Simulation summary

Task: estimate the HISS result for O-deficient site (V_O) with 2 H added, close to the a-Al2O3/a-InGaZnO4 interface (distance from interface 2 into the amorphous InGaZnO4: 1.6 Å) (remark: one site in one model; the passivant doesn't stay bonded at the defect; not checked against measurements).
Answer: binding energy (positive if bound) relative to 2 free H atoms (charge 0 before and after) 3.83 eV

Q: What does HISS give for O-deficient site (V_O) with 2 H added, close to the a-Al2O3/a-InGaZn4O7 interface (distance from interface 1 into the amorphous InGaZn4O7: 1.0 Å) (remark: one site in one model; not checked against measurements)?
A: The binding energy (positive if bound) relative to 2 free H atoms (charge +1 before and after) is 3.39 eV, the binding energy (positive if bound) relative to 2 free H atoms (charge 0 before and after) is 4.25 eV and the binding energy (positive if bound) relative to 2 free H atoms (Fermi level at the CBM of amorphous InGaZn4O7) is 4.58 eV.

Q: What does DFT (r2SCAN) give for V_GaH_2 near the interface of amorphous SiO2 on amorphous InGaZnO4 (distance from interface 1 into the amorphous InGaZnO4: 2.6 Å) (remark: one site in one model; not checked against measurements)?
A: The binding energy (positive if bound) relative to 2 free H atoms (charge 0 before and after) is 9.12 eV.

Task: estimate the DFT (r2SCAN) result for O-deficient site (V_O) with 2 H added, close to the a-HfO2/a-InGaZn4O7 interface (distance from interface 1 into the amorphous HfO2: 1.0 Å) (remark: one site in one model; not checked against measurements).
Answer: binding energy (positive if bound) relative to 2 free H atoms (charge 0 before and after) 5.77 eV